MgZr2N (space group R3m, No. 160)
functional: r2SCAN
elastic constant C11: 214 GPa
elastic constant C12: 54.1 GPa
elastic constant C13: 55.7 GPa
elastic constant C33: 179 GPa
elastic constant C44: 45.7 GPa
elastic constant C14: 6.0 GPa

Y4ZrAs5 (space group I4/m)
functional: r2SCAN
nearest-neighbour bond length d(Zr–As): 2.79 Å
nearest-neighbour bond length d(Y–As): 2.86 Å

La3Ni4Al4 (space group I-43m, No. 217)
functional: r2SCAN
absorptive part of the interband relative permittivity at 3 eV: 14
absorptive part of the interband relative permittivity at 5 eV: 7.1

ThH2S (space group Pmmn, No. 59)
functional: r2SCAN shifted to the HSE06 gap
refractive index na at 589 nm: 2.93
nb(589 nm): 2.93
refractive index nc at 589 nm: 2.98

ZrIr (space group Pm-3m)
functional: r2SCAN
Zr 4d projected DOS at the Fermi level (states/eV per Zr atom): 0.71
Ir 5d projected DOS at the Fermi level (states/eV per Ir atom): 0.78

Ag4AlSn (space group P4/mmm, No. 123)
functional: r2SCAN
optical reflectivity R at 450 nm: 72 %
optical reflectivity R at 550 nm: 75 %
optical reflectivity R at 633 nm: 74 %
optical reflectivity R at 650 nm: 75 %

La2ZnN2 (space group I4/mmm, No. 139)
functional: r2SCAN
atomic volume: 18 A^3/atom

orthorhombic MgGeN2 (space group Pna21)
functional: r2SCAN
valence-band separation Ev1 − Ev2: 0.01 eV

In4Sn4Bi3 (space group P-1, No. 2)
functional: r2SCAN+rVV10
D(EF) with spin-orbit interaction: 0.47 per eV per atom

Zr3TaC4 (space group Cmmm, No. 65)
functional: r2SCAN
D(EF) with spin-orbit interaction: 0.19 per eV per atom
cohesion energy calculated with SO coupling: 7.80 eV per atom

CaLa2CoBi (space group P4/mmm, No. 123)
functional: r2SCAN+rVV10
B0: 51 GPa

Mg2MnPd8 (space group C2/m, No. 12)
functional: r2SCAN
remark: metallic, and in good metals electrons carry most of the heat
B/G: 2.76
longitudinal speed of sound: 4.73 km/s
transverse sound velocity: 2.34 km/s
mean sound speed: 2.63 km/s
Debye temp.: 316 K
minimum lattice thermal conductivity κ_min: 0.85 W/m·K